LaLiS2 (R-3m) / SevenNet-l3i5 (machine-learned potential) (remark: without LO-TO splitting) / highest zone-center phonon frequency: 259 cm⁻¹